Simulation summary

Formula; Space group; Method; Calculated band gap [eV]
CaZrHf₂O₇; C2; SOGGA; 4.50
CaAg2SiSe4; I-42m; DFT (PBEsol); 0.00